DFT results

Within r2SCAN, half-Heusler YPdSb is found to have a distance to the next valence band of 0.00 eV. C12H19Cl2N3OPd in P-1 was studied in r²SCAN+rVV10, where its mean Bader charge (N) equals -1.34 e, its mean Bader charge (H) equals 0.09 e, its mean Bader charge (Pd) equals 0.66 e, its mean Bader charge (C) equals 0.34 e, its mean Bader charge (O) equals -1.17 e and its mean Bader charge (Cl) equals -0.56 e. Sc2RhZn3 in R-3m was studied in r2SCAN, where its reflectance (450 nm) equals 45 %, its reflectance (550 nm) equals 54 %, its reflectance (633 nm) equals 57 % and its reflectance (650 nm) equals 56 %. TiWO4 in Cmmm was studied in r²SCAN+U, where its net magnetic moment equals 0.00 μB per atom. Within r²SCAN+U+rVV10, CsAgCo2Br6 in C2/c is found to have an energy above hull of 55 meV/atom and a density of 4.44 g/cm³. HfRh5Al4 in P4/mmm was studied in r2SCAN, where its unscreened plasma energy of free electrons equals 4.39 eV, its lowest plasmon equals 20.23 eV, its plasmonic quality −ε1/ε2 at 633 nm equals 0.07, its sunlight absorbed by an opaque piece equals 45 %, its daylight through a 10 nm film equals 30 % and its width of hyperbolic range equals 0.00 eV. Al2CrF9 in P-3m1 was studied in r²SCAN+U, where its nearest neighbours (Al–F) equals 1.80 Å and its nearest neighbours (Cr–F) equals 1.90 Å. Within HSE06, NaMnMoF6 in P-31c is found to have a sizes of the largest moments within atomic spheres (Mn) of 4.29 μB and a sizes of the largest moments within atomic spheres (Mo) of 1.77 μB. Within r2SCAN, Ba8Sr3CaW4O24 in P-1 is found to have a mean Bader charge (Ba) of 1.60 e, a mean Bader charge (Sr) of 1.59 e, a mean Bader charge (Ca) of 1.58 e, a mean Bader charge (W) of 3.14 e and a mean Bader charge (O) of -1.32 e. Bi2Cu(SeO3)4 in P21/c was studied in r2SCAN, where its gap slope with pressure equals 8.8 meV/GPa, its calculated gap slope with log volume equals -0.33 eV, its calculated least direct gap slope with log volume equals -2.63 eV, its log moment slope with log volume equals 0.00 and its hydrostatic bulk modulus equals 37.9 GPa. Mn2Rh2O7 in Fd-3m was studied in r²SCAN+U, where its formation energy equals -1.34 eV per atom. BaScF6 in R-3m was studied in r2SCAN, where its field gradient Vzz (Ba) equals 11.5 ×10²¹ V/m², its field gradient's asymmetry (Ba) equals 0.00, its quadrupole coupling size (Ba) equals 65.5 MHz, its highest NQR line (Ba) equals 32.8 MHz, its field gradient Vzz (Sc) equals -2.82 ×10²¹ V/m² and its field gradient's asymmetry (Sc) equals 0.00. Rh2CuGa in P4/mmm was studied in r2SCAN, where its states at the Fermi level per eV per atom of its element (Rh 4d) equals 1.57, its states at the Fermi level per eV per atom of its element (Cu 3d) equals 0.90, its states at the Fermi level per eV per atom of its element (Ga 4s) equals 0.038 and its states at the Fermi level per eV per atom of its element (Ga 4p) equals 0.10. Within HSE06, CaZnPb in P63/mmc is found to have a calculated band gap of 0.00 eV. rubidium tetrafluoromanganate(II) in I4/mmm was studied in r²SCAN+U, where its mean electron effective mass equals 0.50 electron masses. Within r²SCAN+rVV10, C10H8CoN6O4S2 in P-1 is found to have a mean spins with what they induce (Co) of 3 μB.